Computed values

binary-encounter-Bethe (BEB) theory on Hartree-Fock orbitals with an ωB97M-V threshold run on gaseous Cu(C2H4), name: (ethylene)copper (remark: not checked against measurements; Hartree-Fock's electronic state may differ from DFT's) finished: total electron-impact ionization cross section Q_ion(50 eV) = 8.05 Å², total electron-impact ionization cross section Q_ion(70 eV) = 8.48 Å², total electron-impact ionization cross section Q_ion(100 eV) = 8.37 Å², total electron-impact ionization cross section Q_ion(200 eV) = 7.11 Å², total electron-impact ionization cross section Q_ion(500 eV) = 4.62 Å², total electron-impact ionization cross section Q_ion(1000 eV) = 2.97 Å²
binary-encounter-Bethe (BEB) theory on Hartree-Fock orbitals with an ωB97M-V threshold run on gaseous InMe(SiH3), name: methyl(silyl)indium (remark: not checked against measurements) finished: total electron-impact ionization cross section Q_ion(50 eV) = 11.9 Å², total electron-impact ionization cross section Q_ion(70 eV) = 12.1 Å², total electron-impact ionization cross section Q_ion(100 eV) = 11.4 Å², total electron-impact ionization cross section Q_ion(200 eV) = 8.82 Å², total electron-impact ionization cross section Q_ion(500 eV) = 5.16 Å², total electron-impact ionization cross section Q_ion(1000 eV) = 3.14 Å²